DFT results

r2SCAN run on Ru₃CoAgAl₄ [Fmm2], (001) plane strained biaxially by +3.6%, remaining dimensions unchanged finished: DOS spin polarization near EF = -16.80 %, highest spin moment of any atom = 2.176 μB, energy difference ΔE with respect to the unstrained lattice = 41.22 meV atom⁻¹, ⟨σ∥⟩ (tension positive) = 12.08 GPa
HSE06 run on Sn4SSeTe2 [P4/mmm] finished: calculated energy gap = 0.0 eV
HISS run on CuAl₈ [I4/mmm], keeping the NbAl₈ lattice finished: DOS near EF (about ±0.2 eV) = 0.276 states/eV per atom
LDA run on HfWSe₄ [P-3m1] finished: E_f = -0.8 eV per atom
LDA run on VW₃O₈ [Imm2] finished: calculated energy gap = 0.0 eV
PBEsol run on NbNi₃ [Pmmn], shear strain of +0.75% between the [010] and [100] directions finished: calculated energy gap = 0.0 eV
LAK run on Al₄CO₄ [Cmc2₁], shear strain of +6.75% between the [010] and [100] directions finished: electron effective mass = 0.40 mₑ
PBEsol run on NpP [Pm-3m] finished: E_f = -0.5 eV per atom
TASK run on InBi [P4/mmm], at 2 GPa finished: DOS near EF (about ±0.2 eV) = 0.486 states/eV per atom
PET-MAD-S 1.6 (machine-learned potential) run on BaP [P-6m2] finished: V/N = 33 Å^3/atom
rev-vdW-DF2 run on MnSeSN₃Cl₂ [P-1] (remark: doubtful) finished: electron effective mass = 3.22 mₑ
HSE06 run on Cu2CdSiS4 [Aem2] finished: DOS near EF (about ±0.4 eV) = 0.108 states/eV per atom
PBEsol run on Zn₂CoSn [P6₃/mmc] finished: E_f = 0.0 eV per atom
SOGGA11-X run on InGa₂Al₃As₆ [P3m1] finished: calculated energy gap = 3.1 eV
PBEsol run on Ti4TaSi5 [P4/mmm] finished: calculated energy gap = 0.0 eV
mBJ run on Sc₆AsN₅ [P31m], (0001) plane strained biaxially by +1%, remaining dimensions unchanged finished: calculated energy gap = 2.4 eV
evGW@r²SCAN run on Li2CdTe2 [P21/m], at 0.5 GPa finished: calculated minimum direct band gap = 1.914 eV
MACE-MPA-0 (machine-learned potential) run on Ti₃Re₈Al [P3m1] finished: K0 = 281 GPa
r2SCAN run on ordered Pb₃MgTe₀.₅S₀.₅Se₃ [I4mm], keeping the Pb₆Cd₂TeSSe₆ lattice finished: calculated minimum direct band gap = 0.554 eV
PBEsol run on TiCo₂Al [P4/mmm], keeping the MnCo₂Al lattice finished: DOS near EF (about ±0.4 eV) = 0.747 states/eV per atom
r2SCAN run on Sc3Pd2Zn3Ga [P-6] finished: V/N = 17 Å^3/atom
N12 run on LiCa₂AgCl₆ [R3], at 1 GPa finished: calculated minimum direct band gap = 4.165 eV
PBEsol run on Mg2LuAu2Ga2 [R-3m] finished: DOS near EF (about ±0.2 eV) = 0.357 states/eV per atom
HSE06 run on ScBi2Sb [Cmc21] finished: wavenumber of the lowest-lying optical phonon at the Brillouin zone centre (negative if imaginary) = 30.31 cm-1